Crystal & Case & Method & Remark & Length of the new Cl-Al bond in the product [Å] \\
\hline
fluorinated α-Al2O3(0001) with 10.2 F/nm² & ligand transfer F* + SnCl4 → Cl* + SnFCl3, which hands Cl to a top Al atom (originally bonded to 2 O and 2 F), in-plane supercell area: 1.37 nm2 & r²SCAN+rVV10 & the starting site has a lower form & 2.06 \\